{"compound": "TaN (tantalum(III) nitride)", "space_group": "P63/mmc, hexagonal", "system": "(10-10) face, 10.2 Å film", "method": "GGA-PBEsol", "mean NN distance [Å]": 2.152, "z_max − z_min of the slab's atomic positions [Å]": 8.968, "closest atom–atom distance [Å]": 2.119}
{"compound": "FeB (iron monoboride)", "system": "thin film exposing the (010) face, about 7 Å thick, with Co for the outermost Fe", "method": "r²SCAN", "density of states within about 0.2 eV of the Fermi energy [states/eV per atom]": 0.481, "spin polarization around the Fermi energy [%]": -54.71, "largest local spin magnetic moment μ_spin [μB]": 1.925}